- monoclinic Li6YLuAs4 in C2/m, no. 12: HSE average distance between Y and its 6 nearest neighbours 2.957 Å, average distance between Lu and its 6 nearest neighbours 2.938 Å
- orthorhombic La3YCo4 in Imm2, no. 44: r²SCAN average distance between Y and its 6 nearest neighbours 2.948 Å
- monoclinic YNbO4 in P2/c, no. 13: r²SCAN average distance between Y and its 6 nearest neighbours 2.333 Å
- LaYSe3 in Fdd2: HSE average distance between Y and its 6 nearest neighbours 2.900 Å